DFT results

DFT (r2SCAN) gives WPd12In3 in P4/mmm a σ_abs/V for a small spherical nanoparticle in water at λ = 400–700 nm of 13 μm²/μm³ and a σ_abs/V for a small spherical nanoparticle in water at λ = 700–1350 nm of 2.9 μm²/μm³.
DFT (r2SCAN) gives Zr2Ga3Al3 in Pmmm a σ_abs/V for a small spherical nanoparticle in water at λ = 400–700 nm of 14 μm²/μm³ and a σ_abs/V for a small spherical nanoparticle in water at λ = 700–1350 nm of 5.1 μm²/μm³.
DFT (r2SCAN) predicts that HfPtCuAl in F-43m, No. 216 has a σ_abs/V for a small spherical nanoparticle in water at λ = 400–700 nm of 14 μm²/μm³ and a σ_abs/V for a small spherical nanoparticle in water at λ = 700–1350 nm of 3.0 μm²/μm³.
DFT (r2SCAN) gives Hf2V3Rh in R-3m, No. 166 a σ_abs/V for a small spherical nanoparticle in water at λ = 400–700 nm of 13 μm²/μm³ and a σ_abs/V for a small spherical nanoparticle in water at λ = 700–1350 nm of 2.9 μm²/μm³.
DFT (r2SCAN) gives Rh5ZnAl4 in P4/mmm, No. 123 a σ_abs/V for a small spherical nanoparticle in water at λ = 400–700 nm of 17 μm²/μm³ and a σ_abs/V for a small spherical nanoparticle in water at λ = 700–1350 nm of 6.4 μm²/μm³.
DFT (r2SCAN) predicts that RhGa5 in Cmcm, No. 63 has a σ_abs/V for a small spherical nanoparticle in water at λ = 400–700 nm of 12 μm²/μm³ and a σ_abs/V for a small spherical nanoparticle in water at λ = 700–1350 nm of 4.2 μm²/μm³.
DFT (r2SCAN) gives Ba4PtAu2 in C2/m a σ_abs/V for a small spherical nanoparticle in water at λ = 400–700 nm of 34 μm²/μm³ and a σ_abs/V for a small spherical nanoparticle in water at λ = 700–1350 nm of 9.6 μm²/μm³.
DFT (r2SCAN) predicts that SrRuO3 in R-3c has a σ_abs/V for a small spherical nanoparticle in water at λ = 400–700 nm of 12 μm²/μm³ and a σ_abs/V for a small spherical nanoparticle in water at λ = 700–1350 nm of 18 μm²/μm³.
DFT (r2SCAN) predicts that BaPdPtGa in R3m, No. 160 has a σ_abs/V for a small spherical nanoparticle in water at λ = 400–700 nm of 24 μm²/μm³ and a σ_abs/V for a small spherical nanoparticle in water at λ = 700–1350 nm of 5.8 μm²/μm³.
DFT (r2SCAN) gives VW2MnB4 in Pmm2, No. 25 a σ_abs/V for a small spherical nanoparticle in water at λ = 400–700 nm of 14 μm²/μm³ and a σ_abs/V for a small spherical nanoparticle in water at λ = 700–1350 nm of 4.4 μm²/μm³.
DFT (r2SCAN) predicts that V2MnAl in Immm, No. 71 has a σ_abs/V for a small spherical nanoparticle in water at λ = 400–700 nm of 10 μm²/μm³ and a σ_abs/V for a small spherical nanoparticle in water at λ = 700–1350 nm of 4.0 μm²/μm³.
DFT (r2SCAN) gives Au2CuGa in P4/mmm, No. 123 a σ_abs/V for a small spherical nanoparticle in water at λ = 400–700 nm of 19 μm²/μm³ and a σ_abs/V for a small spherical nanoparticle in water at λ = 700–1350 nm of 3.2 μm²/μm³.
DFT (r2SCAN) predicts that palladseite (Pd17Se15) has a σ_abs/V for a small spherical nanoparticle in water at λ = 400–700 nm of 17 μm²/μm³ and a σ_abs/V for a small spherical nanoparticle in water at λ = 700–1350 nm of 6.9 μm²/μm³.
DFT (r2SCAN) predicts that La2Pd4Ga3Sb in P-4m2, No. 115 has a σ_abs/V for a small spherical nanoparticle in water at λ = 400–700 nm of 25 μm²/μm³ and a σ_abs/V for a small spherical nanoparticle in water at λ = 700–1350 nm of 5.4 μm²/μm³.
DFT (r2SCAN) gives CaLa6Mg5 in Cmmm a σ_abs/V for a small spherical nanoparticle in water at λ = 400–700 nm of 23 μm²/μm³ and a σ_abs/V for a small spherical nanoparticle in water at λ = 700–1350 nm of 4.5 μm²/μm³.
DFT (r2SCAN) gives Sr3Pd4In4 in I-43m, No. 217 a σ_abs/V for a small spherical nanoparticle in water at λ = 400–700 nm of 31 μm²/μm³ and a σ_abs/V for a small spherical nanoparticle in water at λ = 700–1350 nm of 5.0 μm²/μm³.
DFT (r2SCAN) predicts that ErRhSn in P-62m, No. 189 has a σ_abs/V for a small spherical nanoparticle in water at λ = 400–700 nm of 12 μm²/μm³ and a σ_abs/V for a small spherical nanoparticle in water at λ = 700–1350 nm of 6.1 μm²/μm³.
DFT (r2SCAN) gives Hf2Zr2N3 in C2/m a σ_abs/V for a small spherical nanoparticle in water at λ = 400–700 nm of 18 μm²/μm³ and a σ_abs/V for a small spherical nanoparticle in water at λ = 700–1350 nm of 4.9 μm²/μm³.
DFT (r2SCAN) predicts that Ca2Ag5Ga2 in P4/mmm has a σ_abs/V for a small spherical nanoparticle in water at λ = 400–700 nm of 26 μm²/μm³ and a σ_abs/V for a small spherical nanoparticle in water at λ = 700–1350 nm of 3.9 μm²/μm³.
DFT (r2SCAN) gives Ba3Ga2Al3 in P6_3/mmc, No. 194 a σ_abs/V for a small spherical nanoparticle in water at λ = 400–700 nm of 14 μm²/μm³ and a σ_abs/V for a small spherical nanoparticle in water at λ = 700–1350 nm of 4.9 μm²/μm³.
DFT (r2SCAN) gives CaSc3S4 in Cmmm, No. 65 a σ_abs/V for a small spherical nanoparticle in water at λ = 400–700 nm of 38 μm²/μm³ and a σ_abs/V for a small spherical nanoparticle in water at λ = 700–1350 nm of 12 μm²/μm³.
DFT (r2SCAN) predicts that SrAgAu10 in Pmmm, No. 47 has a σ_abs/V for a small spherical nanoparticle in water at λ = 400–700 nm of 24 μm²/μm³ and a σ_abs/V for a small spherical nanoparticle in water at λ = 700–1350 nm of 7.4 μm²/μm³.
DFT (r2SCAN) predicts that Mg4RhPt2Au in R-3m, No. 166 has a σ_abs/V for a small spherical nanoparticle in water at λ = 400–700 nm of 21 μm²/μm³ and a σ_abs/V for a small spherical nanoparticle in water at λ = 700–1350 nm of 4.3 μm²/μm³.
r2SCAN+rVV10 gives La4GeBiSe2 in P2/m a σ_abs/V for a small spherical nanoparticle in water at λ = 400–700 nm of 12 μm²/μm³ and a σ_abs/V for a small spherical nanoparticle in water at λ = 700–1350 nm of 6.2 μm²/μm³.